- ordered MnSe<sub>0.125</sub>Te<sub>0.875</sub> (P3m1): PET-OMat-S (machine-learned potential) (remark: not the ground state) shear modulus (VRH average) 10.20 GPa, Hill Young's modulus E<sub>H</sub> 28.09 GPa, second-order elastic constant C<sub>11</sub> 52.99 GPa, second-order elastic constant C<sub>12</sub> 32.77 GPa, second-order elastic constant C<sub>13</sub> 30.74 GPa, second-order elastic constant C<sub>33</sub> 49.47 GPa